{"formula": "amorphous InGaO_x (In/Ga = 1/5)", "case": "Ga atom (bonded to 4 O; 3.55 Å from the defect) at an O vacancy holding one H (charge -1; as H on metal; the missing O was bonded to 1 In and 2 Ga; nearest metals Ga at 1.7 Å, In at 1.9 Å, Ga at 2.1 Å, Ga at 3.1 Å and Ga at 3.6 Å)", "xc": "HSE06 on r2SCAN geometries", "remark": "such values missed their lab check; a learned potential made the glass; metals trap two of the electrons, and in HSE06 such forms are almost never as stable as charge +1; the sign means little, as η is near 1", "NQCC C_Q for Ga-71 [MHz]": -17.2}
{"formula": "amorphous Ga-Zn oxide (Ga:Zn = 1:2)", "case": "Ga atom (bonded to 4 O at 1.81 to 1.90 Å), defect-free, quenched sample 6", "xc": "r2SCAN with semicore states", "remark": "such values missed their lab check; a learned potential made the glass", "NQCC C_Q for Ga-71 [MHz]": 18.5}
{"formula": "amorphous In-Ga oxide (In:Ga = 1:2)", "case": "Ga atom (bonded to 5 O; to 4 O without the defect; 3.68 Å from the defect) at interstitial H (charge -1; as H on metal; nearest metals Ga at 1.8 Å, In at 2.1 Å, In at 2.4 Å, In at 3.3 Å and Ga at 3.5 Å)", "xc": "LAK on r2SCAN geometries", "remark": "such values missed their lab check; a learned potential made the glass; usually not the lowest form at this charge; includes a lasting rearrangement of the glass", "NQCC C_Q for Ga-71 [MHz]": 22.6}
{"formula": "melt-quenched amorphous InGaZnO4 (quench rate 3 K/ps)", "case": "Ga atom (bonded to 4 O; 3.92 Å from the defect) at an O vacancy holding one H (charge -1; as H on metal; the missing O was bonded to 2 In and 1 Zn; nearest metals In at 1.8 Å, In at 1.9 Å, Zn at 2.2 Å, Ga at 3.3 Å and Zn at 3.5 Å)", "xc": "r2SCAN", "remark": "such values missed their lab check; a learned potential made the glass; it may ionize in a larger cell; metals trap two of the electrons, and in HSE06 such forms are almost never as stable as charge +1", "NQCC C_Q for Ga-71 [MHz]": 12.1, "quadrupolar asymmetry": 0.64}
{"formula": "amorphous InGaO_x (In/Ga = 1/1)", "case": "Ga atom (bonded to 4 O; 2.57 Å from the defect) at interstitial H (charge -1; as H on metal; nearest metals Ga at 1.5 Å, Ga at 2.6 Å, Ga at 2.9 Å, In at 2.9 Å and Ga at 3.0 Å)", "xc": "HSE06 on r2SCAN geometries", "remark": "such values missed their lab check; a learned potential made the glass; usually not the lowest form at this charge; includes a lasting rearrangement of the glass", "NQCC C_Q for Ga-71 [MHz]": 35.8}
{"formula": "amorphous GaZnO_x (Ga/Zn = 2/1)", "case": "Ga atom (bonded to 4 O; 3.31 Å from the defect) at an O vacancy (charge 0; the missing O was bonded to 3 Ga; nearest metals Ga at 1.4 Å, Ga at 2.2 Å, Ga at 2.8 Å, Zn at 3.3 Å and Ga at 3.3 Å)", "xc": "LAK on r2SCAN geometries", "remark": "such values missed their lab check; a learned potential made the glass", "NQCC C_Q for Ga-71 [MHz]": -13.6}
{"formula": "amorphous GaZnO_x (Ga/Zn = 5/1)", "case": "Ga atom (bonded to 4 O; 3.02 Å from the defect) at an O vacancy with one H 2.2 Å away (charge -1; as H on metal; the missing O was bonded to 2 Ga and 1 Zn; the metals nearest to the vacant site are Ga at 1.4 Å, Ga at 1.6 Å, Zn at 2.4 Å, Ga at 2.7 Å and Zn at 3.1 Å)", "xc": "r2SCAN", "remark": "such values missed their lab check; a learned potential made the glass; metals trap two of the electrons", "NQCC C_Q for Ga-71 [MHz]": -6.4, "quadrupolar asymmetry": 0.64}
{"formula": "amorphous In-Ga-Zn oxide (In:Ga:Zn = 1:3:2)", "case": "Ga atom (with a share of the trapped electrons; neighbours O at 1.83, 1.86 and 1.94 Å; nearest metal Ga at 2.39 Å; 1.69 Å from the defect) at an O vacancy (charge 0; the missing O was bonded to 2 Ga and 1 Zn; nearest metals Ga at 1.7 Å, Ga at 1.7 Å, Zn at 2.8 Å, Ga at 3.2 Å and Ga at 3.3 Å)", "xc": "r2SCAN", "remark": "such values missed their lab check; a learned potential made the glass; the sign means little, as η is near 1", "NQCC C_Q for Ga-71 [MHz]": 17.6, "quadrupolar asymmetry": 0.94}